Formula	Symmetry	Case	Functional	Remark	Result
the reactant complex of the gas-phase oxidative addition RhCl(PF3)2 + CH4 → RhH(CH3)Cl(PF3)2	-	singlet	PW6B95-D3(BJ)//ωB97X-D3(BJ)	not checked against measurements	enthalpy change from the free reactants at 298 K -39.1 kJ/mol
reaction Ir(C2H4)2(Cp)* + O* → Ir(C2H4)2* + cyclo[CH(O)CHCHCHCH]* on Ir(211)	-	-	RPBE//rev-vdW-DF2	only an estimate, as no saddle converged	activation barrier with respect to the separately adsorbed reactants 0.63 eV
wurtzite Al0.75Sc0.25N with La on 8.33% of the cation sites	-	(0001) film at +1% biaxial strain, one quasi-random Al32Sc12La4N48 cell	PBEsol	not checked against measurements	static dielectric constant perpendicular to c at fixed strain 11.56; κ33 (static, fixed strain) 16.47
gas-phase reaction SiCl3N(C(CH3)(NCH3))(CH3) → SiCl3NC(CH3)(NCH3) + CH3	-	-	CCSD(T)//PBE0-D3(BJ)	not checked against measurements	reaction enthalpy at 298 K 358.7 kJ/mol
Ta	Im-3m, no. 229	free-standing 1.09 nm diameter [110] nanowire, 24 atoms per repeat, 300 K, current along the wire, by projection on atomic spheres	r²SCAN	magnetic here, unlike the bulk, perhaps spuriously; functionals differ widely on its moments	relative contribution of under-coordinated atoms to the ballistic conductance 76.0 %
Ag	Fm-3m	-	r²SCAN	not checked against measurements	bulk ballistic conductance per unit area along [001] at 300 K 0.856 ×10¹⁵ S/m²
gas-phase reaction Al(CH3CH(CH2)CH3)Cl2 → AlHCl2 + CH3C(CH2)CH3	-	-	PBE0-D3(BJ)	the same calculation in ωB97M-V missed its lab check on main-group barriers; the saddle lies below the separated products	activation enthalpy at 298 K (one step) 111.4 kJ/mol; Eyring activation entropy at 298 K and 1 bar (single step) -24 J/(mol K)
hydroxylated α-Al2O3(0001), with 15.3 bridging OH per nm²	-	surface O atom (bonded to H and 2 Al, and to Al of the adsorbate; donating 2 H bonds to O; 0.2 Å above the adsorbate-free surface's top heavy atom) beside intact adsorbed AlMe2F, coverage 0.73 per nm²	r²SCAN+rVV10	-	O–H bond length 0.99 angstrom; d_min(O–Al) 1.90 angstrom; longest O-Al bond distance 2.19 angstrom; O–Al bond length to the adsorbate 1.89 angstrom; minimum hydrogen–acceptor distance in hydrogen bonds donated to oxygen 2.02 angstrom
substitutional Zn at a lattice site 4.0 Å below the stepped Mo(321) surface	-	-	rev-vdW-DF2	-	vertical position of Zn above the clean surface's outermost atoms -4.03 angstrom; shift of Zn from its lattice site 0.03 angstrom; minimum Zn–Mo interatomic distance 2.74 angstrom; Bader charge on Zn -0.13 e; greatest distance moved by a host atom 0.07 angstrom
lithium- and hafnium-codoped wurtzite GaN, with 2.08% and 4.17% of cation sites occupied, respectively	-	stress-free, one quasi-random Ga45Hf2LiN48 cell, single domain	r²SCAN	not checked against measurements	elastic stiffness C11 340 GPa; elastic stiffness C12 130 GPa; elastic stiffness C13 99 GPa; elastic stiffness C33 361 GPa; elastic stiffness C44 92 GPa
wurtzite GaN	-	N-site F, charge +1, spin 1/2, about Cs symmetry, nucleus: Ga with 3 N at 1.90 to 1.91 Å and 1 F at 2.07 Å, 3.44 Å from the atom with the most spin, mean of 2 alike	DD-PBE0 on HSE06 geometries	this charge is never the stable one	⁶⁹Ga quadrupole coupling constant 75.1 MHz; local spin population from Voronoi analysis 0.037 electrons
m-HfO2(-111) surface with mixed hydroxylation, 2.3 bridging and 2.3 terminal OH per nm²	-	reaction O-Hf(NEtMe)3* + H2O → O-Hf(NEtMe)2(OH)* + HNEtMe (co-reactant's ligand exchange; following O-H* + Hf(NEtMe)4 → O-Hf(NEtMe)3* + HNEtMe; the grafted Hf is bonded to two O of the surface), 1.31 nm² cell	transition-state theory on RPBE//r²SCAN+rVV10	r2SCAN+rVV10 missed its lab check on barriers; a higher saddle may lie on the way; the barrier may be largely the molecule's release from another site	log10(rate/s⁻¹) per free site from the gas at 1 Torr, 300 °C -3.8; log10(rate/s⁻¹) per free site from the gas at 1 Torr, 400 °C -3.0; log10(k/s⁻¹) from the adsorbed state at 100 °C -1.3; log10(k/s⁻¹) from the adsorbed state at 200 °C 1.7; log10(k/s⁻¹) from the adsorbed state at 300 °C 3.6; log10(k/s⁻¹) from the adsorbed state at 400 °C 5.0
Re_Hf point defect in suspended monolayer 1T-HfSe2	-	-	r²SCAN+rVV10	a lower bound, as the guest's own compounds aren't counted; not checked against measurements	neutral defect formation energy under Hf-rich conditions, with μ_Re referenced to hcp Re 4.62 eV; neutral defect formation energy under Se-rich conditions, with μ_Re referenced to hcp Re 0.21 eV
Al_Ru at the Σ5 (310)[001] STGB of CsCl-type RuAl	-	one antisite atom per 0.84 nm²	PBEsol	not checked against measurements	min E_seg vs. substitutional solute in bulk RuAl (E_seg < 0: segregation favored) -1.20 eV
CNH_ad → CN_ad + H_ad on PtSi (011) (Si-terminated, axes b < a < c)	-	-	harmonic transition-state theory on optB88-vdW//rev-vdW-DF2	the same calculation in rev-vdW-DF2 missed its lab check on barriers; the saddle is mainly another motion than the bond's breaking	log10 kf(200 °C) in s⁻¹ 9.9; log10 kf(300 °C) in s⁻¹ 10.3; log10 kf(400 °C) in s⁻¹ 10.5; lg(k_rev/s⁻¹) at 300 °C, site-normalised, unit coverages 0.2
Si–Si bond breaking by HF attack on Si(SiH3)(OH)F-SiH3 in water (cluster model for Si)	-	3 further explicit waters, etchant at 1 mol/L, associative path	DLPNO-CCSD(T)/CBS//B3LYP-D4 plus ωB97M-V/SMD solvation	this method missed its lab check	ΔG(separated reactants → reactant complex) at 25 °C 22.7 kJ/mol; Gibbs energy change at 25 °C on going from the separated reactants to transition state 1 (Si-F formation accompanied by 2 H transfers) 44.2 kJ/mol; Gibbs energy change from the separated reactants to the first intermediate (adduct) at 25 °C 35.0 kJ/mol; relative Gibbs energy of TS2 (Si-Si cleavage, 25 °C, separated reactants = 0) 89.5 kJ/mol; Gibbs free energy of the second intermediate (bond cleaved, new group on the central atom) relative to the separated reactants at 25 °C 72.3 kJ/mol; Gibbs free energy of the product complex relative to the separated reactants at 25 °C -107.2 kJ/mol
tetragonal (P42/nmc) phase of ZrO2 doped with Y on 12.5% of cation sites, with 3.12% of the O sites vacant for charge compensation	-	clamped to the polar phase's (001) plane at +2% biaxial strain, in its own lowest orientation, one quasi-random Zr28Y4O62 cell	r²SCAN+rVV10	the tetragonal cell is distorted, and is tetragonal only on average	Q_Bader(Y), mean 2.26 e; Q_Bader(Zr), mean 2.68 e; Q_Bader(O), mean -1.36 e
decomposition of surface-bound Ti(CH3NCH2) to Ti* and CH3NCH2* on Al-terminated Al3Ti (110)	-	-	RPBE//rev-vdW-DF2	-	activation energy from the adsorbed reactant 1.50 eV
amorphous SiO2 with 4.1 OH groups/nm²	-	intact adsorbed BCl3, coverage 0.69 per nm²	r²SCAN on r²SCAN+rVV10 geometries	one small patch, and a learned potential made the glass; the surface is metastable, as it has a lower form	change in vacuum level on adsorption (after minus before) 0.59 eV
(Mg, O)-codoped zb-AlN (Mg on 8.33% of cation sites, O on 8.33% of anion sites)	-	stress-free, one quasi-random Al44Mg4N44O4 cell	r²SCAN+rVV10	-	Q_Bader(Al), mean 2.49 e; Q_Bader(Mg), mean 1.70 e; Q_Bader(N), mean -2.49 e; Q_Bader(O), mean -1.78 e
Ge	Fd-3m, no. 227	Zr on Ge's site at the intrinsic stacking fault on (111), charge 0	r²SCAN (VASP)	-	net atomic charge of Zr from Bader analysis, site nearest the fault plane 1.4 e; minimum Zr–Ge separation for the site nearest the fault plane 2.587 angstrom; distance of the Zr atom from its nominal position when occupying the site nearest the fault plane 1.09 angstrom; net atomic charge of Zr from Bader analysis, far from the fault 1.4 e; shortest nearest-neighbour distance d(Zr–Ge) at a site remote from the fault 2.575 angstrom; off-site shift Δr(Zr) at a site remote from the fault 0.94 angstrom
clean silicon (100) surface with p(2×2) dimer buckling	-	band of the rock of CH3 bonded to C (mixed with the C-C stretch of CH3 bonded to C; rock of CH3 bonded to N; the 4th highest in wavenumber of 4 such; 2 modes per cell) at the reacting site after the step Hf(NEtMe)4 → Hf(NEtMe)3* + NEtMe*, 1.2 nm² cell	r²SCAN+rVV10	the product may have lower forms	position of the band's lowest-lying mode in the harmonic approximation 896 cm^-1; ν̃_harm of the band's highest-wavenumber component 909 cm^-1
clean NiSi(010) surface (indexed in Pnma with b as the shortest axis)	-	surface Si atom (bonded to H, 4 Ni and Si; 0.1 Å above the adsorbate-free surface's top heavy atom) beside reacted HI (split into I (on Si) and H (on Si)), coverage 0.89 per nm²	r²SCAN ΔSCF on r²SCAN+rVV10 geometries	its lab check passed, but had no case like this; the thin slab distorts; the surface is metastable, as it has a lower form; other products may be lower	binding energy of the Si 2p3/2 photoemission line (zero at the Fermi level, calibrated using one measured line) 99.13 eV; Si 2p3/2 relative binding energy (substrate line set to zero) -0.43 eV; Si 2p3/2 XPS shift due to initial-state effects, measured from the substrate's own peak -0.54 eV; core-hole screening contribution to the Si 2p3/2 BE shift relative to the substrate signal 0.11 eV
gas-phase reaction Mo(NMe2)6 + NH3 → Mo(NH2)(NMe2)5 + HNMe2	-	-	transition-state theory on ωB97M(2)//PBE0-D3(BJ)	not checked against measurements; the barrier from the reactants' complex may be much higher	log10 k_eff (s⁻¹) per molecule at 100 Pa co-reactant pressure and 200 °C -27.9; log10 k_eff (s⁻¹) per molecule at 100 Pa co-reactant pressure and 300 °C -22.7; log10 k_eff (s⁻¹) per molecule at 100 Pa co-reactant pressure and 400 °C -19.0
amorphous InGaZnO4 (cooled at 270 K/ps)	-	O atom (bonded to 2 In and 1 Ga; 3.73 Å from the defect) at interstitial H (charge +1; as a hydroxyl; nearest metals In at 2.5 Å, Zn at 2.5 Å, Zn at 2.7 Å, Zn at 2.7 Å and In at 2.7 Å)	LAK on r²SCAN geometries	such values missed their lab check; a learned potential made the glass	¹⁷O quadrupolar coupling constant C_Q 5.59 MHz
reaction Ru(tmm)(CO)2* → Ru(tmm)(CO)* + CO* on Ru(10-15)	-	tmm: trimethylenemethane	rev-vdW-DF2	-	dTS(Ru-C), breaking bond 2.27 angstrom; ν_imag of the transition state (magnitude, slab frozen) 146 cm^-1; net Bader charge of the adsorbate at the transition state -0.92 e; zero-point energy contribution to the forward activation barrier 0.00 eV
CoSi2	Fm-3m	interstitial Ru	r²SCAN	not checked against measurements	dissolution energy of Ru, referenced to bulk Ru -0.45 eV
amorphous Ta2O5 with 4.7 OH/nm²	-	reaction O-H* + Hf(NO3)4 → O-Hf(NO3)3* + HNO3, 1.27 nm² cell	r²SCAN+rVV10	one patch of a glass that a learned potential made; the slab has a lower form	interatomic distance across the newly formed Hf–O bond in the relaxed product 1.85 angstrom
uncovered W(110) vs. NH2/NH-terminated amorphous Si3N4 (4.3 and 4.3 per nm² respectively)	-	initial uptake of MoCl5 after the inhibitor tris(dimethylamino)(methyl)silane (100 Pa; a layer with a one-molecule gap in each cell wherever it stays), precursor at 10 Pa	transition-state theory on optB88-vdW//r²SCAN+rVV10 (no better than guessing on published processes)	r2SCAN+rVV10 missed its lab check on sticking probabilities; first steps on ideal surfaces, not a film's selectivity; one patch of a glass that a learned potential made; the slab has a lower form; this approach missed its lab check on selectivity; uptake on Si3N4 may be too high; uptake on W(110) may be too high	log10 of the uptake selectivity for W(110) over Si3N4 (ratio of rates) at 250 °C 0.0; log10 of the uptake selectivity for W(110) over Si3N4 (ratio of rates) at 400 °C 0.0; log10 of the uptake selectivity for W(110) over Si3N4 (ratio of rates) at 550 °C 0.4
the reaction SiH2Cl2* → SiH2Cl* + Cl* on Si-terminated TiSi(210) (axes b < c < a)	-	-	r²SCAN+rVV10//rev-vdW-DF2	the same calculation in rev-vdW-DF2 missed its lab check; it probably has a faster way to split	activation energy from the adsorbed reactant 0.11 eV; TS energy vs. gas-phase reactant -1.36 eV
free-standing wz-AlN(10-10) (bulk space group P6_3mc, thickness of 6 cation layers)	-	2×1 cell, with 2 NH3 taken up on each face per 31 Å² cell	r²SCAN+rVV10	not checked against measurements	surface relaxation of the metal-layer spacing d_1,2 compared with the bulk crystal (first layer outermost, mean of both surfaces) 0.4 %; surface relaxation of the metal-layer spacing d_2,3 compared with the bulk crystal (first layer outermost, mean of both surfaces) 0.1 %; surface relaxation of the metal-layer spacing d_3,4 compared with the bulk crystal (first layer outermost, mean of both surfaces) 0.0 %
*CH2C + *O → *CHC + *OH on W(110)	-	-	harmonic transition-state theory on r²SCAN+rVV10//rev-vdW-DF2	the same calculation in rev-vdW-DF2 missed its lab check on barriers; a lower path, on which other bonds change too, may exist	log10 of the forward rate constant in s⁻¹ at 200 °C, per site at unit coverages -3.1; log10 of the forward rate constant in s⁻¹ at 300 °C, per site at unit coverages -0.3; log10 of the forward rate constant in s⁻¹ at 400 °C, per site at unit coverages 1.7; lg(k_rev/s⁻¹) at 300 °C, site-normalised, unit coverages 0.8